DFT results

DFT (r2SCAN) run on CaIr2O6 (space group P-31m), neutral O vacancy, O-rich finished: formation enthalpy = 3.00 eV
hybrid DFT (HSE06) run on Ti2SrO5(001) slab (space group Cmcm, No. 63), outermost layer a half-occupied layer of SrO, subsurface O, from the bulk band edges finished: ionization energy = 5.70 eV
hybrid DFT (HSE06) run on polar orthorhombic HfO2 (space group Pca21, No. 29), magnesium-yttrium pair (MgHf–YHf) (remark: the host may rearrange around Mg_Hf(+1)) finished: binding energy E_b (isolated defects minus complex) for Mg_Hf^• + Y_Hf′ → (Mg_Hf–Y_Hf)^× = 0.89 eV
r2SCAN+U run on Ni0.125Mg0.875O (space group Fm-3m, No. 225), random alloy finished: average volume per atom = 9.3 Å^3/atom
DFT (r2SCAN) run on SrTi(BO3)2 (space group R-3), (01-12) surface, ending in half a plane of O over B, O, half a plane of O and SrTi, from the bulk band edges finished: ionization energy = 7.52 eV
DFT (r2SCAN) run on CoRhAs (space group Pnma), (210) surface, ending in As over Rh finished: m_loc of the uppermost Co sites = 1.51 μ_B
r2SCAN+rVV10 run on Sc2SbTe(110) slab (space group P4/mmm, No. 123), outermost layer Sc2SbTe, subsurface Sc2SbTe finished: change in distance of the outermost Sc atoms from the slab midplane on relaxation = -0.18 Å, change in distance of the outermost Sb atoms from the slab midplane on relaxation = 0.18 Å, change in distance of the outermost Te atoms from the slab midplane on relaxation = 0.23 Å
r2SCAN+rVV10 run on InSiSe (space group R-3m, No. 166) finished: shortest Si–Si distance = 2.39 Å, closest In–Si contact distance = 2.59 Å, closest In–Se contact distance = 2.62 Å
r2SCAN with HSE06 band edges run on HoAl3B4O12 (space group R32, No. 155), silicon on the boron site (SiB), at (0.44, 0, 0.5), Wyckoff 9e, for the growth condition that minimizes the defect's E_f (remark: further charges may be stable) finished: defect formation energy ΔH_D,q (q = +1, E_F = E_V) = -2.43 eV, defect formation energy ΔH_D,q (q = 0, E_F = E_V) = 3.50 eV, defect formation energy ΔH_D,q (q = -1, E_F = E_V) = 8.33 eV
hybrid DFT (HSE06) run on PTeS3 (space group P21/c) finished: calculated monolayer band gap = 2.25 eV
r2SCAN+rVV10 with HSE06 band edges run on Cd3HgSe4 (space group P-43m, No. 215), selenium-on-cadmium antisite (SeCd), at the chemical potential limit most favorable to the defect finished: defect formation energy ΔH_D,q (q = +2, E_F = E_V) = 0.87 eV, defect formation energy ΔH_D,q (q = +1, E_F = E_V) = 1.09 eV, defect formation energy ΔH_D,q (q = 0, E_F = E_V) = 1.50 eV, defect formation energy ΔH_D,q (q = -1, E_F = E_V) = 2.84 eV, defect formation energy ΔH_D,q (q = -2, E_F = E_V) = 4.02 eV
DFT (r2SCAN) run on BaRhIn3 (space group Cmmm), (110) surface, ending in half a plane of In over In and Ba finished: γ_surf = 0.78 J/m^2
DFT (r2SCAN) run on IrScCaO6(0001) slab (space group P-31c, No. 163), outermost layer a half-occupied layer of Ca, subsurface 3 O finished: work function Φ = 6.69 eV
DFT (r2SCAN) run on CdMgS2(112) slab (space group P-4m2, No. 115), outermost layer CdMgS2, subsurface CdMgS2 finished: directionally averaged tensile surface stress = 0.0 N/m
DFT (r2SCAN) run on orthorhombic perovskite PuBaO3(100) slab, outermost layer 2 O, subsurface BaO finished: γ_surf = 0.97 J/m^2
hybrid DFT (HSE06) run on Mg3IrO6 (space group R-3), (11-20) surface, ending in O over Mg, from the bulk band edges finished: ionization energy = 7.32 eV
DFT (r2SCAN) run on Hf2As2O12S(010) slab (space group Cc, No. 9), outermost layer a half-occupied layer of Hf, subsurface O, 3 O, 2 O, 2 O, AsS, 3 O and O, from the bulk band edges finished: ionization energy = 8.43 eV
r2SCAN with HSE06 band edges run on Zn3O9S2 (space group P21/m, No. 11), interstitial hydrogen atom (H_i), at the chemical potential limit most favorable to the defect finished: defect formation energy ΔH_D,q (q = +1, E_F = E_V) = -1.75 eV, defect formation energy ΔH_D,q (q = -1, E_F = E_V) = 5.98 eV
r2SCAN+U run on NiGeO3 (space group R-3, No. 148) finished: E_form = -1.66 eV atom⁻¹
r2SCAN with HSE06 band edges run on corundum-type Ta2Mg4O9 (space group P-3c1, No. 165), tantalum-on-magnesium antisite (TaMg), 4d site at (1/3, 2/3, 0.31), at the chemical potential limit minimizing the defect formation energy finished: defect formation energy ΔH_D,q (q = +3, E_F = E_V) = -10.71 eV, defect formation energy ΔH_D,q (q = +2, E_F = E_V) = -6.62 eV, defect formation energy ΔH_D,q (q = +1, E_F = E_V) = -2.42 eV, defect formation energy ΔH_D,q (q = 0, E_F = E_V) = 2.53 eV, defect formation energy ΔH_D,q (q = -1, E_F = E_V) = 7.62 eV, defect formation energy ΔH_D,q (q = -2, E_F = E_V) = 13.38 eV
DFT (r2SCAN) run on Gd3La5O12(010) slab (space group P1, No. 1), outermost layer LaO2, subsurface La2O2, from the bulk band edges finished: electron affinity χ = 0.53 eV
DFT (r2SCAN) run on La21Mn8Sn7C12 (space group Fm-3m), (110) surface, ending in 2 Sn over 2 La and 5 La finished: directionally averaged tensile surface stress = 0.5 N/m
DFT (r2SCAN) run on Nb2O3F3(10-11) slab (space group R-3m, No. 166), outermost layer a half-occupied layer of OF2, subsurface Nb finished: work function Φ = 5.05 eV
DD-RSH-CAM run on fergusonite NbLuO4 (space group C2/c, No. 15), tungsten on the niobium site (WNb) finished: (+/0) level relative to the valence band maximum = 4.24 eV, (+/0) level's depth below the conduction band minimum = 2.06 eV, (0/-) level relative to the valence band maximum = 5.17 eV, (0/-) level's depth below the conduction band minimum = 1.13 eV